Simulation summary

Within r2SCAN, Y,Ta-codoped polar orthorhombic HfO2 (Pca2₁) with 6.25% Y and 6.25% Ta on the cation sites (stress-free, one quasi-random Hf28Y2Ta2O64 cell) (remark: not checked against measurements) is found to have a tr(ε∞)/3 of 4.73.